Calculated properties

We ran HISS on Ti substituting for Hf in HfCuGe2 in P4/nmm (1 in 8) and found that its near-Fermi-level density of states (DOS, window half-width ≈ 0.4 eV) is 0.295 states/eV per atom.
We ran HSE12s on a neutral missing Au atom (4-fold site) in Ca2Au3InAl4 in P-4m2 (calculated in a cell of 30 atoms) and found that its near-Fermi-level density of states (DOS, window half-width ≈ 0.4 eV) is 0.372 states/eV per atom.
We ran DFT (r2SCAN) on dicobalt carbide (Co2C) in Pnnm and found that its near-Fermi-level density of states (DOS, window half-width ≈ 0.4 eV) is 0.989 states/eV per atom.
We ran AM05 on a Co atom occupying a Zn lattice site (12-fold site) in Hf3Zn3N in Fd-3m (1-in-12 replacement) and found that its near-Fermi-level density of states (DOS, window half-width ≈ 0.4 eV) is 0.584 states/eV per atom.
When a neutral Al-on-Au antisite (13-fold site) in MgAu8Al2 in P-1 (calculated in a cell of 33 atoms) is calculated with hybrid DFT (HSE06), the near-Fermi-level density of states (DOS, window half-width ≈ 0.4 eV) is 0.199 states/eV per atom.
When a neutral Pd vacancy (11-fold site) in NbPd5Zn in P4/mmm (28-atom cell) is calculated with hybrid DFT (HSE06), the near-Fermi-level density of states (DOS, window half-width ≈ 0.4 eV) is 0.182 states/eV per atom.
When Ba5Pt2In in Fmmm is calculated with r2SCAN+SOC, the near-Fermi-level density of states (DOS, window half-width ≈ 0.4 eV) is 0.727 states/eV per atom.
We ran hybrid DFT (HSE06) on In substituting for Sn (site 6 of 7) in Sn7Ge2Si5 in Imm2 (1 in 14) and found that its near-Fermi-level density of states (DOS, window half-width ≈ 0.4 eV) is 0.090 states/eV per atom.